DFT results

1. amorphous C96H54 (a-C:H, [H] = 36 at.%), reaction C=C + HF → C(F)-CH of one molecule with one C=C bond, avg. over 3 typical bond sites: r²SCAN on r²SCAN+rVV10 geometries (remark: barely checked against measurements; the glass is a bond-switching model; probably about 0.2 eV too low, to judge by coupled cluster on molecules) relative TS energy ΔETS (w.r.t. the gas-phase reactant and guest-free glass) 1.93 eV, activation energy relative to the molecule's lowest-energy state next to the bond 1.76 eV